Simulation summary

With DFT-HSE06, we obtain for MgZnB₄C₄ (#10) an enthalpy of formation of 0.00 eV atom⁻¹.

Calculations on RbGaF₃ (#225) with DFT-r2SCAN yield a net spin moment of 0.00 Bohr magnetons per atom.

With DFT-r2SCAN, we obtain for huntite-type YGa₃(BO₃)₄ (#155) a V/N of 9.6 Å^3/atom.

Calculations on Mn₂ZrN₄ (#227) with DFT-r2SCAN yield a mass density of 5.61 g/cm^3, a ΔE vs. competing phases of 138 meV/atom and an atomisation energy per atom of 5.27 eV atom⁻¹.